Simulation summary

B2 CoFe (space group Pm-3m, no. 221) by optPBE-vdW → density of states within about 0.4 eV of the Fermi level 0.922 states/eV per atom, spin polarisation near the Fermi level -67.59 %, largest spin moment on one atom 2.737 μB; vs experimental value: ordered moment 2.9 μB (for Fe, ordered alloy, neutron diffraction and magnetometer)
VSiC2 (space group P3m1), neutral C vacancy (site 1 of 6), 48-atom cell by r²SCAN-L → density of states within about 0.4 eV of the Fermi level 0.401 states/eV per atom
Zr2InN (space group P6_3/mmc, no. 194), substitutional S on the N site, 1 out of 8 by MS0 → density of states within about 0.4 eV of the Fermi level 0.398 states/eV per atom
Au13Cu2 (space group P-1, no. 2), substitutional In on the Au site (site 6 of 7), 1 out of 26 by SG4 → density of states within about 0.4 eV of the Fermi level 0.287 states/eV per atom
Nb6PtGe (space group Pm-3), neutral Pt vacancy, 32-atom cell by DFT (PBEsol) → density of states within about 0.4 eV of the Fermi level 1.145 states/eV per atom
Hf4N (space group Cmmm, no. 65) by r²SCAN-L → density of states within about 0.4 eV of the Fermi level 0.563 states/eV per atom
Ti4GaC3 (space group P63/mmc), N substituting for C (site 2 of 2), 5.56% N by DFT (r2SCAN) → density of states within about 0.4 eV of the Fermi level 0.255 states/eV per atom
Sn4SiGe3 (space group P3m1, no. 156) by OFR2 → density of states within about 0.4 eV of the Fermi level 0.051 states/eV per atom